Simulation summary

When Ni2PtSi4 in R-3m is calculated with DFT (r2SCAN), the V/N is 13.6 Å^3/atom.